DFT (PBEsol) gives EuFe2Si2 (I4/mmm, no. 139) (remark: doubtful) a lattice constant a of 3.925 Å and a lattice constant c of 9.767 Å.
HSE06 hybrid DFT gives the neutral bismuth vacancy (V_Bi) (6-fold site) in Bi4As3 (R-3m, no. 166) (28-atom cell, Bi-rich) (remark: doubtful: it includes the strain energy of another functional's geometry) a formation energy of 0.1 eV.
r2SCAN meta-GGA predicts that indium incorporated on the chromium sublattice (In_Cr) in MgCrF6 (R-3, no. 148) (1 in 4) has a lattice constant a of 5.080 Å, a lattice constant c of 13.47 Å, a mean distance from the doped site to its 6 nearest neighbours of 2.061 Å and a change in volume per atom of 4.392 %.
r²SCAN+rVV10 predicts that the (001) face of Sc6Rh5Ge (Immm, no. 71) (20.5 Å film) has a density of states within about 0.2 eV of the Fermi level of 0.542 states/eV per atom.